DFT results

C10H5ClO3 (space group P-1), under an applied pressure of 4 GPa
functional: r²SCAN+D3(BJ)
remark: doubtful
hole effective mass (harmonic mean over directions): 6.969 m_0

1T-TiSe2 (space group P-3m1), +1.5% uniaxial deformation along [1-100], cell otherwise fixed
functional: vdW-DF
average DOS within approximately ±0.2 eV of the Fermi level: 0.270 states/eV per atom
mean magnitude of the group velocity on the Fermi surface: 2.507 10⁵ m/s
E_strain: 1.734 meV/atom
uniaxial stress (tension positive): 1.510 GPa

platinum copper silicide Pt5CuSi (space group P4/mmm)
functional: PET-OMat-S (machine-learned potential)
compression modulus: 212 GPa

InAg2BS4 (space group I-4)
functional: WC
average electron effective mass: 0.16 m_0